- gas-phase negative-ion formation process HI + e⁻ → H⁻ + I: B2GP-PLYP-D3(BJ)//ωB97X-D3(BJ) (remark: not checked against measurements) thermochemical threshold at 0 K 2.36 eV
- gas-phase ion-pair dissociation e⁻ + TaCl(NH2) → Ta(NH2)⁺ + Cl⁻ + e⁻: B2GP-PLYP-D3(BJ)//ωB97X-D3(BJ) (remark: not checked against measurements; a ground state's spin is unsure) thermochemical threshold at 0 K 8.40 eV
- dissociative attachment process e + WFCl2 → F⁻ + WCl2 in the gas phase: r2SCAN-D4//ωB97X-D3(BJ) (remark: not checked against measurements; a ground state's spin is unsure) thermochemical threshold at 0 K 2.52 eV
- gas-phase electron–CdCl2 collision process yielding the CdCl⁺ fragment ion, a neutral Cl atom and 2 free electrons: B2GP-PLYP-D3(BJ)//ωB97X-D3(BJ) (remark: not checked against measurements) thermochemical threshold at 0 K 12.47 eV
- process e⁻ + CoCl2(C2H4) → CoCl2⁻ + C2H4 (DEA, gas phase): CCSD(T)//ωB97X-D3(BJ) (remark: not checked against measurements) thermochemical threshold at 0 K -1.90 eV
- gas-phase dissociative electron attachment e⁻ + nHexNH2 → CH3CH2CH2CH2CH2CHNH2 + H⁻, parent molecule: hexylamine: PBE0-D3(BJ)//ωB97X-D3(BJ) (remark: not checked against measurements) thermochemical threshold at 0 K 3.11 eV
- the gas-phase dissociative ionization e⁻ + SF5Cl → SF4Cl⁺ + F + 2 e⁻: CCSD(T)//ωB97X-D3(BJ) (remark: not checked against measurements) thermochemical threshold at 0 K 13.26 eV
- the gas-phase dissociative ionization e⁻ + Mo(EtCp)(CO)(NO) → Mo(EtCp)(CO) + NO⁺ + 2 e⁻: r2SCAN-D4//ωB97X-D3(BJ) (remark: not checked against measurements) thermochemical threshold at 0 K 13.33 eV
- dissociative attachment process e + AlH(NH2) → H⁻ + Al(NH2) in the gas phase: PBE0-D3(BJ)//ωB97X-D3(BJ) (remark: not checked against measurements) thermochemical threshold at 0 K 1.21 eV
- gas-phase dissociative ionization e⁻ + PtMe3 → PtMe2 + CH3⁺ + 2 e⁻: CCSD(T)//ωB97X-D3(BJ) (remark: not checked against measurements) thermochemical threshold at 0 K 11.00 eV
- gas-phase ion-pair dissociation e⁻ + MoOS2 → MoS2⁺ + O⁻ + e⁻: PBE0-D3(BJ)//ωB97X-D3(BJ) (remark: not checked against measurements; the double hybrid and the other functionals disagree) thermochemical threshold at 0 K 12.42 eV
- gas-phase dipolar dissociation e⁻ + Ru(CO)2 → Ru(CO)⁻ + CO⁺ + e⁻: PBE0-D3(BJ)//ωB97X-D3(BJ) (remark: not checked against measurements) thermochemical threshold at 0 K 14.80 eV
- the gas-phase dissociative electron attachment e⁻ + GeH2(NHMe2) → GeH(NHMe2)⁻ (as loosely held pieces) + H: PBE0-D3(BJ)//ωB97X-D3(BJ) (remark: not checked against measurements) thermochemical threshold at 0 K 2.52 eV
- gas-phase dissociative electron attachment e⁻ + InMe2(nPr) → InMe2 + nPr⁻: PBE0-D3(BJ)//ωB97X-D3(BJ) (remark: not checked against measurements) thermochemical threshold at 0 K 2.58 eV
- the gas-phase dissociative electron attachment e⁻ + TiCl(OH)3 → Ti(OH)3 + Cl⁻: ωB97M-V//ωB97X-D3(BJ) (remark: not checked against measurements) thermochemical threshold at 0 K 0.48 eV
- gas-phase dissociative electron attachment e⁻ + SbH2Me → SbH2⁻ + CH3: B2GP-PLYP-D3(BJ)//ωB97X-D3(BJ) (remark: not checked against measurements) thermochemical threshold at 0 K 1.08 eV
- gas-phase dipolar dissociation e⁻ + BH(OH2) → BH⁻ + H2O⁺ + e⁻: r2SCAN-D4//ωB97X-D3(BJ) (remark: not checked against measurements; a structure keeps a stray imaginary mode; the neutral has a lower form) thermochemical threshold at 0 K 12.37 eV
- dissociative ionization of gaseous SbOF into SbO + F⁺ + 2 e⁻ by electron impact: PBE0-D3(BJ)//ωB97X-D3(BJ) (remark: not checked against measurements) thermochemical threshold at 0 K 21.99 eV
- gas-phase dissociative ionization e⁻ + nPrNH2 → CH3CH2CHNH2 + H⁺ + 2 e⁻, parent molecule: propylamine: B2GP-PLYP-D3(BJ)//ωB97X-D3(BJ) (remark: this method's mean absolute error is over its lab check's limit) thermochemical threshold at 0 K 17.35 eV
- gas-phase dissociative electron attachment e⁻ + AlMe2(CH2SiMe3) → AlMe2 + CH2SiMe3⁻: ωB97M-V//ωB97X-D3(BJ) (remark: not checked against measurements) thermochemical threshold at 0 K 2.84 eV
- the gas-phase ion-pair formation e⁻ + IrOCl3 → IrCl3⁺ + O⁻ + e⁻: B2GP-PLYP-D3(BJ)//ωB97X-D3(BJ) (remark: not checked against measurements; a ground state's spin is unsure) thermochemical threshold at 0 K 12.13 eV
- gas-phase dissociative ionization e⁻ + BMe2(CH2tBu) → BMe2⁺ + CH2tBu + 2 e⁻: ωB97M-V//ωB97X-D3(BJ) (remark: not checked against measurements) thermochemical threshold at 0 K 10.19 eV
- gas-phase ion-pair dissociation e⁻ + H2CS → HCS⁺ + H⁻ + e⁻: r2SCAN-D4//ωB97X-D3(BJ) (remark: not checked against measurements) thermochemical threshold at 0 K 10.89 eV
- the gas-phase dissociative electron attachment e⁻ + WO2(OMe) → WO(OMe)⁻ + O: r2SCAN-D4//ωB97X-D3(BJ) (remark: not checked against measurements; a ground state's spin is unsure) thermochemical threshold at 0 K 6.37 eV
- the gas-phase dissociative electron attachment e⁻ + SiF2Br2 → SiFBr2 + F⁻: B2GP-PLYP-D3(BJ)//ωB97X-D3(BJ) (remark: not checked against measurements) thermochemical threshold at 0 K 3.19 eV
- gas-phase ion-pair formation e⁻ + InMe2(OSiMe3) → InMe2⁺ + OSiMe3⁻ + e⁻: PBE0-D3(BJ)//ωB97X-D3(BJ) (remark: not checked against measurements) thermochemical threshold at 0 K 7.10 eV
- gas-phase ion-pair formation e⁻ + SiN → Si⁻ + N⁺ + e⁻, parent molecule: silicon mononitride: CCSD(T)//ωB97X-D3(BJ) (remark: not checked against measurements) thermochemical threshold at 0 K 17.41 eV
- gas-phase dissociative electron attachment e⁻ + Mo(MeCp)(CO)2(NO) → Mo(MeCp)(CO)(NO)⁻ + CO: PBE0-D3(BJ)//ωB97X-D3(BJ) (remark: not checked against measurements) thermochemical threshold at 0 K 0.84 eV
- the gas-phase dissociative ionization e⁻ + HfH4 → HfH3⁺ + H + 2 e⁻: ωB97M-V//ωB97X-D3(BJ) (remark: not checked against measurements) thermochemical threshold at 0 K 10.70 eV
- gas-phase dissociative electron attachment e⁻ + FeCp(SiH3)(CO) → FeCp(CO)⁻ + SiH3: ωB97M-V//ωB97X-D3(BJ) (remark: not checked against measurements; spin-contaminated) thermochemical threshold at 0 K 1.48 eV
- gas-phase dissociative ionization e⁻ + FeCp(SiH3)(CO) → FeCp(CO)⁺ + SiH3 + 2 e⁻: B2GP-PLYP-D3(BJ)//ωB97X-D3(BJ) (remark: not checked against measurements; spin-contaminated; a ground state's spin is unsure) thermochemical threshold at 0 K 9.46 eV
- dissociative electron attachment to gas-phase TaF producing Ta⁻ and F: r2SCAN-D4//ωB97X-D3(BJ) (remark: not checked against measurements; includes a large, rough spin-orbit shift; an atom's spin-orbit lowering may be too small) thermochemical threshold at 0 K 5.80 eV